Calculations on a neutral vacancy on the O sublattice in Bi<sub>2</sub>O<sub>2</sub>Se (I4/mmm) (supercell size: 25 atoms) with PBE+D4 yield a theoretical maximum gap around the Fermi energy of 0.642 eV and a theoretical gap between the highest occupied and lowest unoccupied levels of 0.642 eV. With HSEsol, we obtain for a neutral In-on-Sc antisite (site 2 of 2) in Sc4InN5 (R-3m) (30-atom cell) a theoretical maximum gap around the Fermi energy of 1.627 eV and a theoretical gap between the highest occupied and lowest unoccupied levels of 1.627 eV. Calculations on a Cd atom occupying a Li lattice site (4-fold site) in LiH<sub>2</sub>N (C2) (on 1 of 8 sublattice sites) with LDA yield a theoretical maximum gap around the Fermi energy of 2.408 eV and a theoretical gap between the highest occupied and lowest unoccupied levels of 0.000 eV. With r²SCAN, we obtain for the aluminum indium gallium oxide Al<sub>2</sub>InGaO<sub>6</sub> (R3) a theoretical maximum gap around the Fermi energy of 3.870 eV and a theoretical gap between the highest occupied and lowest unoccupied levels of 3.870 eV.